DFT results

r²SCAN+rVV10 predicts that a neutral Fe vacancy in Fe3Pt [Pm-3n] (32-atom cell) has a density of states within about 0.4 eV of the Fermi energy of 0.506 states/eV per atom, a DOS spin polarization near EF of -48.45 %, a total magnetic moment per cell of 71.37 μ_B and a largest local magnetic moment (spin contribution) of 3.221 μ_B.